A substitutional Fe impurity at the Si site in β-Si₃N₄ (space group P6₃/m) (charge -1, spin 5/2, about Cs symmetry, nucleus: N with 2 Si at 1.68 Å and 1 Fe at 1.89 Å, 1.89 Å from the atom with the most spin, mean of 2 alike) was studied in DD-PBE0 on HSE06 geometries, where its ¹⁴N isotropic hyperfine coupling constant equals 3.78 MHz, its axial part b of the ¹⁴N hyperfine interaction (A∥ = a_iso + 2b) equals -0.77 MHz, its ¹⁴N NQCC equals -1.23 MHz and its Voronoi spin population of the atom equals 0.161 electrons.